DFT results

Ni2PdIrSi4 (No. 6), biaxially strained by -2% in the (010) plane / DFT-PBE / density of states within about 0.2 eV of the Fermi level 0.291 states/eV per atom
MoTaS2Se2 (No. 156) / DFT-PBE / density of states within about 0.2 eV of the Fermi level 0.431 states/eV per atom
NiPdCo (No. 156), biaxially strained by +1.5% in the (11-20) plane / DFT-PBEsol / density of states within about 0.2 eV of the Fermi level 1.227 states/eV per atom / mean Fermi velocity 3.030 10⁵ m/s / spin polarisation near the Fermi level -71.03 % / largest spin moment on one atom 1.825 μB / energy relative to the unstrained cell 6.367 meV/atom / mean in-plane stress, positive in tension 5.701 GPa
WP (No. 109), under uniaxial strain of +3% in the [100] direction / DFT-r2SCAN / density of states within about 0.2 eV of the Fermi level 0.484 states/eV per atom / mean Fermi velocity 5.181 10⁵ m/s
SnNbBa2O6 (No. 123) / DFT-r2SCAN (remark: doubtful) / density of states within about 0.2 eV of the Fermi level 0.115 states/eV per atom
ZnK4CSe (No. 160), biaxially strained by -1% in the (0001) plane / DFT-PBE (remark: doubtful) / density of states within about 0.2 eV of the Fermi level 0.078 states/eV per atom
Pt6ZnAl (P4/mmm), on the lattice of Pt6ZnSn / DFT-PBEsol / density of states within about 0.2 eV of the Fermi level 0.847 states/eV per atom
CoAl2Ru (No. 225), 20 GPa / DFT-PBEsol / density of states within about 0.2 eV of the Fermi level 0.451 states/eV per atom / mean Fermi velocity 5.166 10⁵ m/s
ReSSe (No. 160) / DFT (LDA) / density of states within about 0.2 eV of the Fermi level 0.650 states/eV per atom / mean Fermi velocity 3.679 10⁵ m/s
WMoN2 (P-3m1), +2% biaxial strain in the (10-10) plane, other dimensions held / DFT-PBEsol / density of states within about 0.2 eV of the Fermi level 0.466 states/eV per atom / mean Fermi velocity 7.059 10⁵ m/s / mean in-plane stress, positive in tension 17.72 GPa
Hf3BaO6 (No. 123) / PW91 (remark: doubtful: the cells may be in different spin or electronic states, so their differences needn't come from the stated change) / density of states within about 0.2 eV of the Fermi level 0.499 states/eV per atom
AlMgSi (No. 129), at the lattice parameters of NaAlSi / DFT-r2SCAN / density of states within about 0.2 eV of the Fermi level 0.361 states/eV per atom
WC-type NbN (P-6m2) / optB88-vdW / density of states within about 0.2 eV of the Fermi level 0.124 states/eV per atom
ScH2 (Fm-3m), on the lattice of TiH2 / DFT-PBE / density of states within about 0.2 eV of the Fermi level 0.194 states/eV per atom / mean Fermi velocity 6.384 10⁵ m/s / Drude plasma energy (mean over directions) 5.436 eV / resistivity times mean free path, ρλ (mean over directions) 10.83 10⁻¹⁶ Ω m²
SnGe (No. 44), uniaxially strained by +3.6% along [010], zero transverse strain / revPBE / density of states within about 0.2 eV of the Fermi level 0.120 states/eV per atom / energy relative to the unstrained cell 10.13 meV/atom / uniaxial stress, positive in tension 2.589 GPa
Pb2CaBaO6 (No. 123), at the lattice parameters of BaCaSn2O6 / DFT-PBEsol / density of states within about 0.2 eV of the Fermi level 0.029 states/eV per atom
TaMoSe4 (P-6m2), +3% uniaxial strain along [11-20], other dimensions held / rev-vdW-DF2 / density of states within about 0.2 eV of the Fermi level 0.441 states/eV per atom
CrTiZrN3 (No. 156) / DFT-PBEsol (remark: not the ground state) / density of states within about 0.2 eV of the Fermi level 0.387 states/eV per atom / spin polarisation near the Fermi level 3.63 %
PtVSSe3 (No. 156) / DFT (LDA) / density of states within about 0.2 eV of the Fermi level 0.439 states/eV per atom / spin polarisation near the Fermi level 45.65 % / largest spin moment on one atom 1.040 μB
PdMn (No. 221) / DFT-PBEsol (remark: not the ground state) / density of states within about 0.2 eV of the Fermi level 0.594 states/eV per atom / mean Fermi velocity 5.680 10⁵ m/s / largest spin moment on one atom 3.720 μB [experiment: PdMn (CuAuI type, P4/mmm): ordered moment 4.4 μB (for Mn, 298 K, neutron diffraction)]
CdAu6Li (No. 123) / DFT-PBEsol / density of states within about 0.2 eV of the Fermi level 0.311 states/eV per atom
fcc Sn / DFT-PBEsol / density of states within about 0.2 eV of the Fermi level 0.527 states/eV per atom / mean Fermi velocity 15.14 10⁵ m/s
Ba2TiTaO6 (P4/mmm) / DFT (LDA) / density of states within about 0.2 eV of the Fermi level 0.213 states/eV per atom
GaIn2SeS3 (No. 156), under uniaxial strain of +1.5% in the [11-20] direction / DFT (LDA) / density of states within about 0.2 eV of the Fermi level 0.414 states/eV per atom
TaTiNb2Cu4 (P4mm) / TPSS / density of states within about 0.2 eV of the Fermi level 0.769 states/eV per atom
Nb3TiCN3 (No. 123), biaxially strained by +1% in the (001) plane / DFT-PBEsol (remark: doubtful: the k-mesh, or the interpolation on it, may be too coarse) / density of states within about 0.2 eV of the Fermi level 0.494 states/eV per atom
In2Mn3Re3C2 (No. 99), biaxially strained by +1% in the (110) plane / DFT-r2SCAN (remark: not the ground state) / density of states within about 0.2 eV of the Fermi level 0.680 states/eV per atom / spin polarisation near the Fermi level -35.47 % / largest spin moment on one atom 2.950 μB
Co3Ni (No. 221) / DFT-r2SCAN / density of states within about 0.2 eV of the Fermi level 0.766 states/eV per atom / mean Fermi velocity 3.734 10⁵ m/s / spin polarisation near the Fermi level -67.22 % / shear modulus (Hill average) 90.78 GPa / Young's modulus (Hill average) 238.6 GPa / elastic constant C11 260.2 GPa
antiperovskite GaCr3N, (001) in-plane biaxial strain of +2%, no out-of-plane cell relaxation / DFT (LDA) / density of states within about 0.2 eV of the Fermi level 1.043 states/eV per atom
VHf4CN4 (No. 160), at the lattice parameters of Hf4ZrCN4 / TPSS / density of states within about 0.2 eV of the Fermi level 0.486 states/eV per atom / spin polarisation near the Fermi level 45.59 % / largest spin moment on one atom 1.639 μB
Ti2ZrMoC4 (C2/m), -1% biaxial strain in the (001) plane / DFT-r2SCAN / density of states within about 0.2 eV of the Fermi level 0.325 states/eV per atom / energy relative to the unstrained cell 4.295 meV/atom / mean in-plane stress, positive in tension -6.278 GPa
LiSbS2 (Pmmm), at 4 GPa / DFT-PBE / density of states within about 0.2 eV of the Fermi level 0.345 states/eV per atom / mean Fermi velocity 5.293 10⁵ m/s